rearranged form of α-cristobalite SiO2(101) with NH2, recoil ejection of Si(NH2) from the surface, kick along the outward normal to the group Si(NH2) as a whole, which has 3 Si-O bonds to the surface and whose Si lies 2.35 Å below the highest atom, 1.63 nm² cell at 0 K, one trajectory after a recoil of 25.7 eV by r2SCAN molecular dynamics → gain in potential energy (at 54.18 fs) 17.90 eV, gain in potential energy (at 66.18 fs) 19.62 eV
Ti grain-boundary diffusion in the Σ = 11 (113)[1-10] symmetric tilt GB of FCC Rh by RPBE (remark: the same calculation in r2SCAN missed its lab check) → activation energy including any defect formation (along [1-10]) 2.14 eV, activation energy including any defect formation (along [33-2]) 2.98 eV, activation energy in the easiest direction minus the bulk's -1.32 eV, activation energy in the easiest direction minus the bulk's, plus the segregation energy -1.36 eV
germanium monovacancy near the interface of SiO2 with the (001) face of germanium, 0.8 Å into the Ge from interface 1, at a site bonded to 2 Ge + 2 O, Fermi level at the VBM of Ge, against Ge by HISS (remark: one site in one model; includes a wider rearrangement of the stack; not converged with the cell's size; not checked against measurements) → formation energy (charge +1) 2.94 eV, formation energy (charge 0) 2.84 eV
clean Ir(111) surface, C atom (bonded to H and 2 C, and to Ir of the surface; one of 5 alike) of intact adsorbed aniline, surface coverage 0.98 nm⁻² by PBEsol ΔSCF on r2SCAN+rVV10 geometries (remark: not checked against measurements) → core-level C 1s binding-energy shift (relative to C bonded to H and 2 C in gaseous aniline, a mean over 5 such atoms, after adding the adsorbate-free surface's work function) 0.15 eV
reaction SiHCl3* → SiHCl2* + Cl* on Si-terminated ZrSi2(021) (axes c < a < b) by optB88-vdW//rev-vdW-DF2 (remark: the same calculation in rev-vdW-DF2 missed its lab check; the saddle is mainly another motion than the bond's breaking) → activation barrier from the adsorbed reactant 0.35 eV, energy of the transition state relative to the gas-phase reactant -0.12 eV
bilayer of SnSSe (Se-Sn-S from the bottom) on SnSSe (S-Sn-Se from the bottom) in AbC BcA stacking, site order: bottom to top, uppercase = anion by r2SCAN+rVV10 (remark: not checked against measurements) → valence band maximum relative to the vacuum above (at 0.08 of the way from Γ to M) -6.633 eV, share of the valence band maximum on layer 1 from the bottom 50 %, share of the valence band maximum on layer 2 from the bottom 50 %, conduction band minimum relative to the vacuum above (at M) -5.588 eV, share of the conduction band minimum on layer 1 from the bottom 50 %, share of the conduction band minimum on layer 2 from the bottom 50 %
Si(111), with one H on each top Si atom, after 5.2 exchanges per nm² of H for Cl, one impact of a neutral 25 eV Ar atom, incident along the normal, on a line that passes 1.16 Å from Cl 2.0 Å above the top and 1.16 Å from Si 0.1 Å below the top, slab at 0 K, at the moment of the greatest force on the projectile by DFT (r2SCAN) (remark: not checked against measurements; one trajectory, not a mean) → potential energy (relative to the slab at rest and the projectile far away) 8.06 eV
hydrogenated a-Si containing 10 atomic percent hydrogen (represented by H12Si108), reaction Si-H + HBr → Si-Br + H2 of one molecule with one Si-H bond, one typical site, bond length 1.5 Å, first shell of attacked Si: H 1.50 Å, Si 2.33 Å, Si 2.35 Å, Si 2.48 Å, first shell of leaving H: 1 Si by r2SCAN on r2SCAN+rVV10 geometries (remark: the same calculation in r2SCAN+rVV10 missed its lab check on reaction energies; a learned potential made the glass; some cells of the glass have a lower form) → reaction energy (from the free gas and the empty glass, with the by-product removed to the gas, negative if favourable) -0.11 eV
hexagonal GaN (gallium(III) nitride) (P63mc, hexagonal), Zn_Ga at an (a+c)-type threading mixed dislocation, Burgers vector b = 1/3⟨11-23⟩, ξ ∥ [0001], glide plane (1-100), most stable core structure found, defect spacing of 10.4 Å along the dislocation line by HSE06 on r2SCAN geometries (remark: the same calculation in r2SCAN missed its lab check in Si; may not be converged with the cell's size; the clean core glided as it trapped holes) → binding energy to the dislocation (positive if they attract, Fermi level 1 eV above the valence band) 1.37 eV, binding energy to the dislocation (positive if they attract, Fermi level 2.79 eV above the valence band) 0.78 eV
wurtzite AlN (P63mc), Zn on Al's site next to Zn on Al's site, charge 0, spin 1, about Cs symmetry, nucleus: Al with 4 N at 1.87 to 1.90 Å, 2.91 Å from the atom with the most spin by r2SCAN on HSE06 geometries (remark: sensitive to the k-mesh; the isotropic part lacks core polarization) → isotropic ²⁷Al hyperfine coupling a -9.68 MHz, axial ²⁷Al hyperfine coupling b (A∥ = a + 2b) 0.30 MHz
As dangling-bond centre with one As, one Ga and one In neighbour near the interface of Al2O3 and As-terminated In0.5Ga0.5As(001), 1.4 Å into the In0.5Ga0.5As from interface 2, the lower As-terminated (001) face of In0.5Ga0.5As against Al2O3, total charge 0, reaction: among the atoms of As-H + HF, a step that breaks As-H, As-H and Al-F and forms As-F and H-H by RPBE + transition-state theory with a kT/h prefactor (remark: one path at one site in one model; a more direct path may be much lower; more than one step, with one saddle converged; no saddle lies above both ends; not checked against measurements) → log10 of the zero-point-corrected forward rate per second (at 125 °C) -9.2, log10 of the zero-point-corrected forward rate per second (at 400 °C) 0.1
cubic Al (aluminum) (Fm-3m, cubic), neutral vacancy (V_Al) by optB86b-vdW on r2SCAN geometries (remark: not checked against measurements) → formation energy 0.52 eV
an extra C atom in amorphous W2C, in one cell, at the highest saddle of the easiest endless path, with nearby atoms W 1.91, W 1.92, W 2.10, W 2.40 Å away, without zero-point energy by PBEsol on rescaled r2SCAN geometries (remark: not checked against measurements; exchange with the host's own atoms wasn't searched, and may be easier; for H in metallic glasses such barriers are mostly above the measured ones; a learned potential made the glass) → activation energy of permeation (per atom, from diamond) 2.43 eV, activation energy of diffusion 2.66 eV
loss of one N atom from adsorbed N2O to the Mo(110) surface, leaving NO* and N*, at a chlorine precoverage of 8.9 atoms per nm², slab cell with a surface area of 1.12 nm² by harmonic transition-state theory on optB88-vdW//rev-vdW-DF2 (remark: the same calculation in rev-vdW-DF2 missed its lab check on clean surfaces' barriers; the layer rearranges into a higher form than its reference, and a lower one may exist; an adsorbed state may be short-lived) → log10 of the forward rate constant in s⁻¹ (200 °C) 9.3, log10 of the forward rate constant in s⁻¹ (300 °C) 10.0, log10 of the forward rate constant in s⁻¹ (400 °C) 10.5
reaction SiH3N(CH3)2* → N(CH3)2* + SiH3* on Co/Si-terminated CoSi(100) precovered with 3.4 N(CH3)2 per nm², slab cell with a surface area of 1.17 nm² by r2SCAN+rVV10//rev-vdW-DF2 (remark: the same calculation in rev-vdW-DF2 missed its lab check on clean surfaces' barriers; the barrier may be too high, as the path starts above the reactants' lowest state; the slab's lower magnetic state isn't used) → energy of the transition state relative to the gas-phase reactant -0.01 eV, energy of the transition state less that on the clean surface, both relative to the gas 1.22 eV
Pt on Ir's site in amorphous Ir45Ta55, mean over sites by RPBE on r2SCAN geometries (remark: not checked against measurements; a learned potential made the glass; only 2 sites gave a value) → substitution energy (against bulk Pt and bulk Ir) -0.05 eV
GaAs (gallium(III) arsenide), Mg incorporated on the Ga sublattice paired with antisite As on the Ga sublattice (Mg_Ga–As_Ga), lowest formation energy configuration for each q by DD-r2SCAN → relaxation volume (charge -1, Fermi level at the valence band top) 17.9 Å³, relaxation volume (charge -1, Fermi level at the conduction band bottom) -0.4 Å³, slope of the formation energy with tensile biaxial strain in the (001) plane (charge -1, Fermi level at the valence band top, minimum over orientations) -98 meV/%, slope of the formation energy with tensile biaxial strain in the (001) plane (charge -1, Fermi level at the valence band top, maximum over orientations) -91 meV/%, slope of the formation energy with tensile strain under uniaxial stress along [110] (charge -1, Fermi level at the valence band top, minimum over orientations) -69 meV/%, slope of the formation energy with tensile strain under uniaxial stress along [110] (charge -1, Fermi level at the valence band top, maximum over orientations) -21 meV/%
amorphous-phase GeS2, reaction Ge-S + H2S → Ge-SH + H-S of one molecule with one Ge-S bond, in the transition-state structure for one 2.15 Å bond of the attacked GeS3 unit, selected for a low-energy TS, the leaving S bridging 2 Ge at an angle of 105° by r2SCAN+rVV10 (remark: a learned potential made the glass; the attacked bond doesn't fully break) → Bader charge of the attacked Ge 1.36 e, Bader charge of the leaving S -0.59 e, Bader charge of the molecule's S -0.23 e, Bader charge of the transferred H 0.26 e
Rh atom inserted into amorphous Na2Si2O5, E_F at midgap by DFT (r2SCAN) (remark: not checked against measurements; a learned potential made the glass) → most stable charge state 1 e
clean (2×4)-reconstructed (001) surface of InP with mixed dimers, reaction CCl4(g) → CCl3* + Cl* (dissociative adsorption; CCl3 goes to the P atom and Cl to the In atom) at the two atoms of one dimer (bare In and bare P), in-plane supercell area 2.77 nm² by r2SCAN+rVV10 (remark: not checked against measurements) → adsorption energy before reaction (negative if bound) -0.45 eV, reaction energy (from the separated reactants to the product) -2.43 eV
O interstitial in amorphous In-Ga-Zn-O (In:Ga:Zn = 2:3:1) by DFT (r2SCAN) (remark: a learned potential made the glass; not checked against measurements; it may sooner change its charge at some sites; a lower hop is often missed) → standard deviation over sites of the lowest single-hop barrier (charge -2, the spare oxide ion moves on) 0.30 eV
3C-silicon carbide, W incorporated on the Si sublattice (W_Si), net spin moment: 0 μB for charge +2, 1 μB for charge +1 by HISS (remark: such values missed their lab check) → emission width at 0 K (electron capture at charge +2) 0.42 eV, emission width at 0 K (hole capture at charge +1) 0.43 eV
monoclinic hafnium dioxide, O monovacancy paired with S incorporated on the O sublattice (V_O–S_O), charge -1, spin 1/2, on the O site with 3 Hf at a mean 2.08 Å and the O site with 3 Hf at a mean 2.08 Å, about C1 symmetry, nucleus: Hf with 6 O at 2.04 to 2.31 Å and 1 S at 2.40 Å, 4.46 Å from the atom with the most spin by hybrid DFT (HSE06) (remark: hardly checked against measurements for such a metal; this charge is never the stable one; the orbital term is left out, and may be large; the isotropic part lacks core polarization) → principal ¹⁷⁷Hf hyperfine value (smallest in size) 22.2 MHz, principal ¹⁷⁷Hf hyperfine value (middle in size) 22.9 MHz, principal ¹⁷⁷Hf hyperfine value (largest in size) 26.5 MHz
amorphous In-Ga-Zn oxide (In:Ga:Zn = 1:1:2), Ga atom (neighbours O at 1.81, 1.82 and 1.86 Å; nearest metal Ga at 2.85 Å; 1.98 Å from the defect) with the most spin in its sphere at an O vacancy with one H 3.4 Å away (charge 0; as H on metal; the missing O was bonded to 2 Ga and 1 Zn; the metals nearest to the vacant site are Ga at 1.3 Å, Ga at 2.0 Å, Zn at 2.6 Å, Zn at 3.1 Å and Zn at 3.4 Å) by HSE06 on r2SCAN geometries (remark: not checked against measurements; a learned potential made the glass; this method's Ga and In couplings were 30 to 70% too small in two measured radicals; the isotropic part lacks core polarization; this form is never the stable one in HSE06) → isotropic ⁶⁹Ga hyperfine coupling 1080 MHz, principal ⁶⁹Ga hyperfine value (smallest in size) 1012 MHz, principal ⁶⁹Ga hyperfine value (middle in size) 1015 MHz, principal ⁶⁹Ga hyperfine value (largest in size) 1215 MHz